Simulation summary

We ran ωB97X-D3(BJ) on gaseous SnMe2(OMe)2⁻ (doublet, anion of: dimethoxodimethyltin) and found that its Hirshfeld charge on the Sn atom is 0.36 e, its least positive Hirshfeld charge on one methyl ligand is -0.23 e, its most positive Hirshfeld charge on one methyl ligand is -0.22 e, its Hirshfeld charge on each methoxo ligand is -0.45 e, its Hirshfeld spin population on the Sn atom is 0.57 and its lowest Hirshfeld spin population on one methyl ligand is 0.04.

We ran ωB97X-D3(BJ) on gaseous SnH2(OMe)2⁻ (doublet, anion of: dihydridodimethoxotin) and found that its Hirshfeld charge on the Sn atom is 0.22 e, its Hirshfeld charge on each lone H on the central Sn is -0.14 e, its Hirshfeld charge on each methoxo ligand is -0.47 e, its Hirshfeld spin population on the Sn atom is 0.61, its lowest Hirshfeld spin population on one lone H on the central Sn is 0.03 and its highest Hirshfeld spin population on one lone H on the central Sn is 0.04.

When gaseous SnF4(thf) (name: tetrafluoro(tetrahydrofuran)tin) is calculated with ωB97X-D3(BJ), the Hirshfeld charge on the Sn atom is 0.82 e, the Hirshfeld charge on each F atom is -0.29 e and the Hirshfeld charge on the tetrahydrofuran ligand is 0.31 e.

We ran ωB97X-D3(BJ) on gaseous SnH2(OMe2)⁺ (doublet, cation of: (dimethyl ether)dihydridotin) and found that its Hirshfeld charge on the Sn atom is 0.64 e, its Hirshfeld charge on each lone H on the central Sn is -0.02 e, its Hirshfeld charge on the dimethyl ether ligand is 0.41 e, its Hirshfeld spin population on the Sn atom is 0.74, its Hirshfeld spin population on each lone H on the central Sn is 0.1 and its Hirshfeld spin population on the dimethyl ether ligand is 0.06.